Simulation summary

SiCl2F2 adsorbed on Si-terminated CoSi2(111) was studied in rev-vdW-DF2, where its F-Si bond length within the adsorbate equals 1.58 Å and its Si-Cl bond length within the adsorbate equals 2.02 Å. SiCl2F2 adsorbed on the Si-terminated Mo5Si3(110) surface was studied in rev-vdW-DF2, where its F-Si bond length within the adsorbate equals 1.58 Å and its Si-Cl bond length within the adsorbate equals 2.02 Å. SiCl3F adsorbed on Si-terminated PtSi(011) (axes b < a < c) was studied in rev-vdW-DF2, where its F-Si bond length within the adsorbate equals 1.59 Å and its Si-Cl bond length within the adsorbate equals 2.03 Å. Within rev-vdW-DF2, SiCl3F adsorbed on the Si-terminated Mo3Si(110) surface is found to have a F-Si bond length within the adsorbate of 1.59 Å and a longest Si-Cl bond length within the adsorbate of 2.04 Å. Within rev-vdW-DF2, SiF3I(ads) on Si-terminated TiSi2(111), C54 phase is found to have a F-Si bond length within the adsorbate of 1.58 Å and a Si-I bond length within the adsorbate of 2.40 Å.